Simulation summary

c-Si, Ir at a substitutional site, 1 × 10²⁰ cm⁻³ neutral defects, each with 1 unpaired spin by HSE06 (partly with r2SCAN force constants) + T-matrix and Boltzmann transport (remark: the same calculation in r2SCAN missed its lab check; leaves out scattering by the defect's spin or reorientation; rough, as its electronic state depends on the k-points) → lattice thermal conductivity at 300 K (with only the defect's mass change) 61.9 W/(m K), lattice thermal conductivity at 300 K (with only the defect's force-constant change) 64.6 W/(m K)
zinc-blende GeSi, interstitial Na atom, ordered model, q = +1, without phonon-carrier scattering by r2SCAN + T-matrix and Boltzmann transport (remark: this method missed its lab check on dopants that give free carriers; the real, disordered material conducts heat much less well) → lattice thermal conductivity at 300 K (1e17 defects/cm³) 128 W/(m K), lattice thermal conductivity at 300 K (1e18 defects/cm³) 127 W/(m K), lattice thermal conductivity at 300 K (1e19 defects/cm³) 119 W/(m K), lattice thermal conductivity at 300 K (1e20 defects/cm³) 85.8 W/(m K), lattice thermal conductivity at 300 K (1e21 defects/cm³) 39.3 W/(m K)
beta-Ga₂O₃, H substitutional on O, 3-fold O site (2 tetrahedral Ga neighbors), q = +1, without phonon–carrier scattering, n_def = 1e20 cm⁻³, isotropic average by HSE06 (partly with r2SCAN force constants) + T-matrix and Boltzmann transport (remark: the same calculation in r2SCAN missed its lab check on dopants that give free carriers; the defect's scattering is probably a little low) → lattice thermal conductivity at 300 K (with only the defect's force-constant change) 14.8 W/(m K)
zinc-blende AlAs in F4̄3m, C substitutional on As, q = -1, defect density 1×10²⁰ cm⁻³, without phonon-carrier scattering by HSE06 (partly with r2SCAN force constants) + T-matrix and Boltzmann transport (remark: the same calculation in r2SCAN missed its lab check on dopants that give free carriers; the defect's scattering is probably a little low) → lattice thermal conductivity at 300 K (free paths limited by boundaries to 20 nm) 6.88 W/(m K), lattice thermal conductivity at 300 K (free paths limited by boundaries to 100 nm) 15.0 W/(m K), lattice thermal conductivity at 300 K (free paths limited by boundaries to 1000 nm) 30.7 W/(m K)
3C-SiC, vanadium substitutional on C, charge state +3, V relaxed off-center, resembling an interstitial–vacancy pair, free-carrier scattering neglected by HSE06 (partly with r2SCAN force constants) + T-matrix and Boltzmann transport (remark: the same calculation in r2SCAN missed its lab check on dopants that give free carriers; the defect's scattering is probably a little low; may not be converged in the phonon mesh; rough, as it's largely extrapolated to long waves) → lattice thermal conductivity at 300 K (1e21 defects/cm³) 66.4 W/(m K)
zinc-blende BP in F4̄3m, C substitutional on B, 1 × 10²⁰ cm⁻³ neutral defects, each with 1 unpaired spin by PBEsol (partly with r2SCAN force constants) + T-matrix and Boltzmann transport (remark: the same calculation in r2SCAN missed its lab check; leaves out scattering by the defect's spin or reorientation; from a small supercell, whose images affect the defect strongly; sensitive to a small gap between the defect's levels) → lattice thermal conductivity at 300 K (with only the defect's mass change) 495 W/(m K), lattice thermal conductivity at 300 K (with only the defect's force-constant change) 439 W/(m K)
Ga1 In1 O4 Zn1 in R3m, Li substitutional on In, modeled as ordered, 1 x 10^20 defects per cm^3 of charge -2, ignoring phonon scattering by free carriers, mean over all directions by r2SCAN + T-matrix and Boltzmann transport (remark: this method missed its lab check on dopants that give free carriers; the defect's scattering is probably a little low; the real, disordered material conducts heat much less well; rough, as an atom is too loosely held to be harmonic) → lattice thermal conductivity at 300 K (free paths limited by boundaries to 20 nm) 4.83 W/(m K), lattice thermal conductivity at 300 K (free paths limited by boundaries to 100 nm) 8.08 W/(m K), lattice thermal conductivity at 300 K (free paths limited by boundaries to 1000 nm) 13.4 W/(m K)
wurtzite AlN in P63mc, Ce on Al's site, charge +1, no free-carrier scattering, averaged over directions by HSE06 (partly with r2SCAN force constants) + T-matrix and Boltzmann transport (remark: the same calculation in r2SCAN missed its lab check on dopants that give free carriers; the defect's scattering is probably a little low) → lattice thermal conductivity at 300 K (1e17 defects/cm³) 336 W/(m K), lattice thermal conductivity at 300 K (1e18 defects/cm³) 315 W/(m K), lattice thermal conductivity at 300 K (1e19 defects/cm³) 244 W/(m K), lattice thermal conductivity at 300 K (1e20 defects/cm³) 110 W/(m K), lattice thermal conductivity at 300 K (1e21 defects/cm³) 28.1 W/(m K)
zinc-blende GaAs, Ag substitutional on Ga, q = -2, defect density 1×10²⁰ cm⁻³, without phonon-carrier scattering by HSE06 (partly with r2SCAN force constants) + T-matrix and Boltzmann transport (remark: the same calculation in r2SCAN missed its lab check on dopants that give free carriers; the defect's scattering is probably a little low) → lattice thermal conductivity at 300 K (free paths limited by boundaries to 20 nm) 5.53 W/(m K), lattice thermal conductivity at 300 K (free paths limited by boundaries to 100 nm) 10.6 W/(m K), lattice thermal conductivity at 300 K (free paths limited by boundaries to 1000 nm) 17.8 W/(m K)
alpha-Al2O3 in R-3c, As on O's site, charge -1, no free-carrier scattering, 1e20 defects/cm³, averaged over directions by r2SCAN + T-matrix and Boltzmann transport (remark: this method missed its lab check on dopants that give free carriers; the defect's scattering is probably a little low) → lattice thermal conductivity at 300 K (with only the defect's force-constant change) 27.0 W/(m K)
cubic InP in F4̄3m, C substitutional on In, q = +1, defect density 1×10²⁰ cm⁻³, without phonon-carrier scattering by HSE06 (partly with r2SCAN force constants) + T-matrix and Boltzmann transport (remark: the same calculation in r2SCAN missed its lab check on dopants that give free carriers; the defect's scattering is probably a little low) → lattice thermal conductivity at 300 K (with only the defect's force-constant change) 32.3 W/(m K)
cubic BAs in F4̄3m, interstitial N atom, q = +1, defect density 1×10²⁰ cm⁻³, without phonon-carrier scattering by r2SCAN + T-matrix and Boltzmann transport (remark: this method missed its lab check on dopants that give free carriers; rough, as an atom is too loosely held to be harmonic) → lattice thermal conductivity at 300 K (with only the defect's force-constant change, as if it had no mass) 150 W/(m K)
tetragonal rutile SnO₂, Mg substitutional on Sn, -2 charge state, 1 × 10²⁰ defects per cm³, excluding scattering by free carriers, isotropic average by PBEsol (partly with r2SCAN force constants) + T-matrix and Boltzmann transport (remark: the same calculation in r2SCAN missed its lab check on dopants that give free carriers) → lattice thermal conductivity at 300 K (with only the defect's mass change) 33.3 W/(m K)
rock-salt MgO, P substitutional on O, q = -1, defect density 1×10²⁰ cm⁻³, without phonon-carrier scattering by r2SCAN + T-matrix and Boltzmann transport (remark: this method missed its lab check on dopants that give free carriers; the defect's scattering is probably a little low) → lattice thermal conductivity at 300 K (with only the defect's force-constant change) 38.1 W/(m K)
diamond-cubic Ge in Fd3̄m, H at a substitutional site, charge state -3, H relaxed off-center, resembling an interstitial–vacancy pair, free-carrier scattering neglected by r2SCAN + T-matrix and Boltzmann transport (remark: this method missed its lab check on dopants that give free carriers; rough, as its electronic state depends on the k-points; rough, as an atom is too loosely held to be harmonic; sensitive to a small gap between the defect's levels) → lattice thermal conductivity at 300 K (1e17 defects/cm³) 60.1 W/(m K), lattice thermal conductivity at 300 K (1e18 defects/cm³) 57.9 W/(m K), lattice thermal conductivity at 300 K (1e19 defects/cm³) 45.7 W/(m K), lattice thermal conductivity at 300 K (1e20 defects/cm³) 21.0 W/(m K)
m-HfO₂, Si substitutional on Hf, neutral, Si relaxed off the site, 1e20 defects/cm³, axes a < b < c by r2SCAN + T-matrix and Boltzmann transport (remark: this method missed its lab check; the host's anharmonic force constants fit less well than usual) → lattice thermal conductivity at 300 K (along a) 9.82 W/(m K), lattice thermal conductivity at 300 K (along b) 10.7 W/(m K), lattice thermal conductivity at 300 K (perpendicular to a and b) 8.55 W/(m K)